Simulation summary

compound & system & method & remark & electronic energy of the singlet state with respect to the triplet state [eV] \\
\hline
gaseous ReF4⁻ & triplet, anion of: rhenium tetrafluoride & PBE0-D3(BJ)//ωB97X-D3(BJ) & the singlet is spin-contaminated, so the true gap may differ much; a ground state's spin is unsure & 0.32 \\
gaseous TiCl(OH) & name: chloro(hydroxo)titanium & r2SCAN-D4//ωB97X-D3(BJ) & the singlet is spin-contaminated, so the true gap is probably about twice this & 0.45 \\
gaseous MoI5⁻ & triplet, anion of: molybdenum pentaiodide & PBE0-D3(BJ)//ωB97X-D3(BJ) & the singlet is spin-contaminated, so the true gap is probably about twice this & 0.36 \\
gaseous Mo(NMe2)3⁺ & triplet, cation of: tris(dimethylamido)molybdenum & PBE0-D3(BJ)//ωB97X-D3(BJ) & a ground state's spin is unsure & 0.26 \\
gaseous MoCl2(OMe)⁺ & triplet, cation of: dichloro(methoxo)molybdenum & r2SCAN-D4//ωB97X-D3(BJ) & the singlet is spin-contaminated, so the true gap is probably about twice this & 0.21 \\
gaseous MoCpCl2⁺ & triplet, cation of: dichloro(cyclopentadienyl)molybdenum & PBE0-D3(BJ)//ωB97X-D3(BJ) & the singlet is spin-contaminated, so the true gap is probably about twice this & 0.27 \\
gaseous Mo(CO)(PH3) & name: carbonyl(phosphine)molybdenum & PBE0-D3(BJ)//ωB97X-D3(BJ) & the singlet is spin-contaminated, so the true gap is probably about twice this; a ground state's spin is unsure; the neutral has a lower form & 0.27 \\
gaseous CF2=CH⁺ & triplet, cation of: 2,2-difluorovinyl radical & B2GP-PLYP-D3(BJ)//ωB97X-D3(BJ) & a ground state's spin is unsure & 0.22 \\
gaseous Al(NH3)⁻ & triplet, in loosely held pieces, anion of: amminealuminium & PBE0-D3(BJ)//ωB97X-D3(BJ) & the singlet is spin-contaminated, so the true gap is probably about twice this & 0.14 \\
gaseous TiOF⁻ & triplet, anion of: fluorooxotitanium & PBE0-D3(BJ)//ωB97X-D3(BJ) & the singlet is spin-contaminated, so the true gap may differ much; a ground state's spin is unsure & 0.10 \\
gaseous Ru(NMe2)⁻ & triplet, anion of: (dimethylamido)ruthenium & PBE0-D3(BJ)//ωB97X-D3(BJ) & the singlet is spin-contaminated, so the true gap is probably about twice this & 0.40 \\
gaseous MoCl3(NMe2) & name: trichloro(dimethylamido)molybdenum & r2SCAN-D4//ωB97X-D3(BJ) & the singlet is spin-contaminated, so the true gap is probably about twice this & 0.32 \\
gaseous Ir(cod)⁻ & triplet, anion of: (1,5-cyclooctadiene)iridium & ωB97M-V//ωB97X-D3(BJ) & - & 0.20 \\
gaseous IrCp(PH3) & name: (cyclopentadienyl)(phosphine)iridium & PBE0-D3(BJ)//ωB97X-D3(BJ) & the singlet is spin-contaminated, so the true gap is probably about twice this & 0.20 \\
gaseous Sn(tBu)⁻ & triplet, anion of: (tert-butyl)tin & B2GP-PLYP-D3(BJ)//ωB97X-D3(BJ) & the singlet is spin-contaminated, so the true gap is probably about twice this & 0.22 \\
gaseous WCl2Br3⁻ & triplet, anion of: tribromodichlorotungsten & PBE0-D3(BJ)//ωB97X-D3(BJ) & the singlet is spin-contaminated, so the true gap is probably about twice this & 0.34 \\